Simulation summary

low-density a-InGaZnO₄ (ρ = 5.53 g/cm³), O atom (bonded to 1 In, 1 Ga and 2 Zn; 3.02 Å from the defect) at an O vacancy (charge 0; the missing O was bonded to 1 Ga and 3 Zn; nearest metals Zn at 1.7 Å, Ga at 1.8 Å, Zn at 2.2 Å, Zn at 3.3 Å and Zn at 3.5 Å) / DFT (r2SCAN) (remark: not checked against measurements; a learned potential made the glass; with the core hole its sign may differ) / initial-state O 1s binding-energy shift (relative to its element's mean in the defect-free film) 0.62 eV / initial-state O 1s binding-energy shift (relative to the same atom without the defect) -0.14 eV